| formula | space group | method | remark | E_form [eV per atom] |
|---|---|---|---|---|
| As4Ga4SZn | R3m | SCAN | doubtful: it includes the strain energy of another functional's geometry | -0.47 |